Simulation summary

Crystal; Space group; Method; Result
SeS₂; C2; r2SCAN+rVV10; "electron effective mass at 14° from the c axis 0.24 m_e; electron effective mass along b 0.51 m_e; m_n* at 14° to the bc-plane normal 1.4 m_e"
CoSm₂BaO₅; Immm; r2SCAN+U; "conduction-band effective mass along c 0.59 m_e; electron effective mass along b 0.96 m_e; effective electron mass in the a direction 1.2 m_e"